Calculated properties

- ordered Sn₀.₅Ge₀.₅Te (Pmn2₁), (010) biaxial strain, ε = +1.6%: rVV10 E(ε) − E(0) 3.448 meV/atom, average in-plane stress (tensile positive) 1.046 GPa